amorphous SiO2 with 1.4 free OH per nm², ligand transfer O* + COCl2 → O-COCl* + Cl*, which hands Cl to a top Si atom (originally bonded to 4 O), 1.45 nm² cell
functional: r2SCAN+rVV10
remark: not checked against measurements; one patch of a glass that a learned potential made; the site is in a strained three-membered ring; the surface is metastable, as it has a lower form
reaction barrier with respect to the adsorbed reactant: 1.53 eV
TS energy relative to separated reactants: 0.99 eV
Ea,rev: 2.48 eV
overall barrier (largest rise from any state to a later one): 1.53 eV

an O vacancy with added H near the interface of amorphous Hf0.5Zr0.5O2 on amorphous SiO2, 0.3 Å into the amorphous Hf0.5Zr0.5O2 from interface 1
functional: r²SCAN
remark: one site in one model; one charge is only metastable; the passivant doesn't stay bonded at the defect; includes a wider rearrangement of the stack; the same calculation in HSE06 missed its lab check
(+2/+1) charge transition level above the a-Hf0.5Zr0.5O2 VBM: -0.60 eV

a-GeSe2, one triplet O2 molecule, at the TS, bottleneck of one cell, d(center–nearest atom) = 2.46 Å in the unperturbed host, guest–host d_min = 2.88 Å for O···Se
functional: r2SCAN+rVV10
remark: a learned potential made the glass; the search can miss sites where the gas takes an electron or reacts; the top is approximate, as no saddle converged
highest harmonic frequency from the guest-only partial Hessian: 1530 cm^-1
2nd highest guest harmonic frequency in the frozen-host approximation: 160 cm^-1
3rd highest harmonic vibrational wavenumber of the guest in the rigid glass: 140 cm^-1
4th highest guest harmonic frequency in the frozen-host approximation: 140 cm^-1
5th highest guest harmonic frequency in the frozen-host approximation: 120 cm^-1

amorphous oxide with a metal composition of In:Ga:Zn = 2:3:1, In atom (bonded to 6 O; 3.41 Å from the defect) at interstitial H (charge +1; as a hydroxyl; nearest metals Ga at 2.4 Å, Ga at 2.5 Å, Ga at 2.9 Å, Ga at 2.9 Å and In at 3.4 Å)
functional: r²SCAN
remark: such values missed their lab check, which had only other elements; a learned potential made the glass
¹¹⁵In quadrupolar coupling constant C_Q: 152 MHz
asymmetry parameter η of the electric field gradient tensor: 0.16

amorphous In-Ga oxide (In:Ga = 1:5), Ga atom (bonded to 5 O; 3.14 Å from the defect) at an O vacancy (charge +2; the missing O was bonded to 1 In and 2 Ga; nearest metals Ga at 2.4 Å, Ga at 2.6 Å, In at 2.6 Å, In at 3.0 Å and Ga at 3.1 Å)
functional: LAK on r2SCAN geometries
remark: such values missed their lab check; a learned potential made the glass; includes a lasting rearrangement of the glass
⁷¹Ga quadrupolar coupling constant C_Q: -8.8 MHz

TiTaN2 [I41/amd], Fe migration by the vacancy mechanism, an ordered alloy, on N's site, paired with a vacancy of N
functional: PBEsol on r2SCAN geometries
remark: the same calculation in r2SCAN missed its lab check; diffusion in real samples may be far faster
activation energy of diffusion with equilibrium vacancies, referenced to N2: 4.26 eV

hydroxylated α-Al2O3(0001), with 15.3 bridging OH per nm², band of the antisymmetric Mo-Cl stretch of Cl bonded to Mo (2 modes per cell) at the reacting site before the step O-MoCl4* + H2O → O-MoCl3(OH)* + HCl (earlier: MoCl5 binds at O-H and loses Cl as HCl), 1.4 nm² cell
functional: GGA-PBEsol
average interatomic distance in the bonds that stretch: 2.315 Å

the gas-phase abstraction Pt(CH3)2(CO)2 + O → Pt(CH2)(CH3)(CO)2 + OH
functional: ωB97X-D3(BJ)
activation entropy ΔS‡ at 298 K and 1 bar (triplet pathway, relative to isolated reactants): -117.9 J/(mol K)
ΔE_ZPE (triplet TS minus separated reactants): -14.9 kJ mol⁻¹

carbon [Fd-3m], carbon self-interstitial adjacent to substitutional magnesium, charge -1, C1 but nearly Cs symmetry, local vibrational mode: the highest of 2 found about its light atoms, mostly of atoms other than the defect's C
functional: r²SCAN
fractional contribution of a nearby carbon atom to the kinetic energy of the mode (greater of 2 such contributions): 0.58
squared amplitude of the mode's normalized mass-weighted eigenvector on one C atom 1.50 Å from the defect's C: 0.29
squared amplitude of the normalized mass-weighted eigenvector on a nearby C atom (smaller value of 2 such atoms): 0.10

[Fe(CH2N5)(CH3N5)(OH)2(H2O)2](aq), octahedral, sextet, ligand bound by 2 ring N, protonated at ring N; ligand, in any protonation state: 5-aminotetrazolate
functional: ωB97M-V/SMD//B3LYP-D4 with 12 explicit outer waters
total IAO charge on the outer water molecules: -0.04 e

a shorted capacitor of polar (Pca21) ZrO2 (001) between Ti-ended TiN(111) electrodes, 8 cation planes thick, rock-salt TiN strained to fit the film, abrupt single-domain model, polarization counted from cubic fluorite, with 1/2 O removed and 1/2 N added for each outermost cation at its top interface, polarized away from the top interface, at the interface that the polarization points toward
functional: r2SCAN+rVV10
remark: not checked against measurements; the film reconstructed here
d(outermost film cations–first electrode plane): 2.60 Å
Δz_buckling (first electrode layer): 0.29 Å
Bader charge per unit area of the electrode half nearer the interface: 5.71 e/nm²
Bader atomic charge averaged over the film's outermost O atoms: -1.42 e
largest outward offset of the film's O from its terminal cation layer: 1.53 Å

amorphous In2O3, O atom (bonded to 4 In at 2.09 to 2.25 Å), defect-free, melt-quenched sample 5
functional: LAK on r2SCAN geometries
remark: such values missed their lab check; a learned potential made the glass
C_Q(¹⁷O): 2.89 MHz